{"compound": "CrCoAl5", "space_group": "P4/mmm", "method": "LDA", "D(E) averaged from about 0.4 eV below to about 0.4 eV above EF [states/eV per atom]": 0.497, "electron spin polarization in an energy window around EF [%]": 12.47, "largest local magnetic moment (spin contribution) [μB]": 2.193}
{"compound": "Fe3PbGe2", "space_group": "P6/mmm", "method": "PBEsol+DMFT", "long-time d-shell moment in the paramagnet (maximum over sites) [μB]": 1.015, "largest instantaneous d-electron local moment [μB]": 1.919, "mass enhancement m*/m": 2.595}
{"compound": "monoclinic Ni₄Co₂La₃", "space_group": "C2/m", "system": "Ba substituting for La (Ba_La) (site 2 of 2), sublattice concentration 1/9", "method": "PBEsol", "ΔE_sub [eV]": 1.38}
{"compound": "tetragonal Ni₂CoMn(100) surface", "space_group": "I4/mmm", "system": "film 3.5 angstroms in thickness", "method": "N12", "remark": "doubtful: it includes the strain energy of another functional's geometry", "surface formation energy [J/m^2]": 2.43}
{"compound": "omega-titanium", "system": "substitutional Pd impurity (Pd_Ti) (11-fold site), sublattice concentration 1/36", "method": "HSE06", "ΔE_sub [eV]": -0.46}
{"compound": "BaAu4Bi", "space_group": "F-43m", "system": "Sr substituting for Ba, 25% Sr", "method": "r2SCAN", "unit-cell edge length a [Å]": 8.184, "average of the 16 shortest interatomic distances from the doping site [Å]": 3.376, "relative change in volume per atom [%]": -1.108}
{"compound": "monoclinic Ba₂SrNBi", "space_group": "P2/m", "system": "Sn substituting for Bi (Sn_Bi), sublattice concentration 1/6", "method": "r2SCAN", "remark": "doubtful", "net spin magnetisation per cell [μB]": 0.250, "largest local magnetic moment (spin contribution) [μB]": 0.050}
{"compound": "monoclinic Zn₈PdCa₃", "space_group": "C2/m", "method": "r2SCAN", "unit-cell edge length a [Å]": 9.335, "unit cell dimension b [Å]": 5.387, "unit cell dimension c [Å]": 9.186, "density [g cm⁻³]": 5.726, "mean nearest-neighbor separation [Å]": 2.753, "angle between the a and c axes of the conventional cell [°]": 109.7}